Simulation summary

Cu4Ag2PdIn3Sn2 (Pm) (+3% axial strain in the [001] direction) was studied in GAM, where its N(E) within ~0.4 eV of EF equals 0.350 states/eV per atom.
Within HSE06, Co3Ag6Sn2Bi (P3m1) is found to have a N(E) within ~0.4 eV of EF of 0.286 states/eV per atom, a spin polarization around the Fermi energy of -8.01 % and a largest local spin magnetic moment μ_spin of 2.064 μB.
CaRuCuSi2 (C2) was studied in HSE06, where its N(E) within ~0.4 eV of EF equals 0.354 states/eV per atom.
HfZr3Pb2As2 (P-6m2) was studied in PBEsol, where its N(E) within ~0.4 eV of EF equals 0.632 states/eV per atom and its relative energy E_rel (reference: P3m1 ordering) equals -0.008 meV atom⁻¹.
W5Ge3 (I4/mcm) (+3% shear strain between [100] and [001]) was studied in PBEsol, where its N(E) within ~0.4 eV of EF equals 0.615 states/eV per atom, its total energy per atom referenced to zero strain equals 3.339 meV atom⁻¹ and its shear stress τ equals 2.383 GPa.
Sc2Ni2Ge3 (Cmcm) was studied in PBEsol, where its N(E) within ~0.4 eV of EF equals 0.456 states/eV per atom.
Ta6O (C2/m) (under 6 GPa) was studied in r2SCAN, where its N(E) within ~0.4 eV of EF equals 0.576 states/eV per atom.
CsMnC3N3 (Fm-3m) (-2.25% axial strain in the [111] direction) was studied in r2SCAN, where its N(E) within ~0.4 eV of EF equals 0.211 states/eV per atom, its spin polarization around the Fermi energy equals -100 % and its largest local spin magnetic moment μ_spin equals 1.488 μB.
Sc8Pt4Cu2ZnCd (P2/m) was studied in PBEsol, where its N(E) within ~0.4 eV of EF equals 0.661 states/eV per atom.
PbSi5CGe5 (P3m1) was studied in MN12-SX, where its N(E) within ~0.4 eV of EF equals 0.113 states/eV per atom.
Within LDA, TaV2Mo2Si10 (I4/mmm) is found to have a N(E) within ~0.4 eV of EF of 0.291 states/eV per atom.
Nb12MoW3 (I4/mmm) (ε_biax = +1% in the (001) plane) was studied in r2SCAN, where its N(E) within ~0.4 eV of EF equals 1.082 states/eV per atom, its total energy per atom referenced to zero strain equals 2.676 meV atom⁻¹ and its mean biaxial stress (tension positive) equals 2.433 GPa.
SrCa7Ni4 (P1) (under biaxial strain of +4.5% in the (100) plane, other dimensions fixed) was studied in HSE12s, where its N(E) within ~0.4 eV of EF equals 0.626 states/eV per atom.
Within LDA, Hf3PtSe8 (P-3m1) (ε_biax = -4.5% in the (0001) plane) is found to have a N(E) within ~0.4 eV of EF of 0.172 states/eV per atom.
Within TM, Nb4Mo8IrRh3 (Cm) (ε_biax = +3% in the (001) plane) is found to have a N(E) within ~0.4 eV of EF of 1.113 states/eV per atom.
Ta3HfO8 (I4/mmm) was studied in r2SCAN+D3(BJ)-ATM, where its N(E) within ~0.4 eV of EF equals 0.925 states/eV per atom.